Calculated properties

Crystal  Symmetry  Case  Theory  Remark  Surface formation energy [J/m²]
B₂NP(11-20) surface  R3m, rhombohedral  t_film = 5.8 Å  DFT-PBEsol  -  0.20
CoAl7  P2/m  (110) surface, 7.2 Å film  DFT (LDA)  doubtful: it includes the strain energy of another functional's geometry  1.04
Ca3H2I4  I4/mmm  (100) surface, 17.9 Å film  DFT-PBEsol  -  0.14
ordered Ge₀.₅Si₀.₅O₂(100) surface  Pmn2₁, orthorhombic  t_film = 5.6 Å  DFT-PBEsol  doubtful  1.15
Zr₃CN(0001) surface  R-3, rhombohedral  t_film = 21.1 Å  DFT (LDA)  doubtful: it includes the strain energy of another functional's geometry  3.03
In₃P₂Sb(11-20) surface  P3m1, trigonal  t_film = 4.3 Å  PET-MAD-S 1.6 (machine-learned potential)  -  0.47
AlInS₃(11-20) surface  R3c, rhombohedral  t_film = 6.4 Å  DFT-PBE  -  0.40
NiPt₂Co(110) surface  Pmmm, orthorhombic  t_film = 4.4 Å  EAM (force field)  doubtful  2.38
TiGeSi(110) surface  F222, orthorhombic  t_film = 8.4 Å  DFT-PBEsol  -  2.14
Al₃P₂As(010) surface  Imm2, orthorhombic  t_film = 5.9 Å  DFT (r2SCAN)  -  1.09
ordered CoGa₀.₅Al₀.₅(110) surface  P4/mmm, tetragonal  t_film = 6.0 Å  DFT (LDA)  doubtful: it includes the strain energy of another functional's geometry  2.39
In₂NP(11-20) surface  P3m1, trigonal  t_film = 3.9 Å  DFT-PBE  -  0.35
Zn2PI  P3m1  (11-20) surface, 8.1 Å film  PET-OMAD-S (machine-learned potential)  -  0.31
CuInTe2  I-42d  (110) surface, 6.5 Å film  PET-OMat-S (machine-learned potential)  -  0.27
CdPtHf₄(100) surface  C2/m, monoclinic  t_film = 22.6 Å  DFT (r2SCAN)  doubtful: it includes the strain energy of another functional's geometry  2.77
Mn3Sn  P63/mmc  (0001) surface, 8.5 Å film  DFT (LDA)  doubtful: it includes the strain energy of another functional's geometry  1.95
nickel disulfide(001) surface  Pnma, orthorhombic  t_film = 8.3 Å  PET-OMat-S (machine-learned potential)  -  0.34
ReMnGe₂(001) surface  P2₁, monoclinic  t_film = 9.6 Å  DFT-PBEsol  -  2.25
TiLiO₂(110) surface  P4/mmm, tetragonal  t_film = 10.5 Å  DFT-PBE  -  0.69
ordered Hf₀.₈Zr₀.₂C(110) surface  C2/m, monoclinic  t_film = 6.2 Å  DFT-PBE  doubtful: it includes the strain energy of another functional's geometry  3.64
ScTaC2  R-3m  (11-20) surface, 4.8 Å film  PET-OMat-S (machine-learned potential)  -  3.19
Ba3LaAs2  Immm  (100) surface, 7.0 Å film  DFT (r2SCAN)  -  0.46
Ir₃Mo(111) surface  Pm-3m, cubic  t_film = 11.1 Å  PET-MAD-S 1.6 (machine-learned potential)  -  2.61
Zn₂CdSe₃(11-20) surface  P3m1, trigonal  t_film = 6.2 Å  DFT-PBE  -  0.29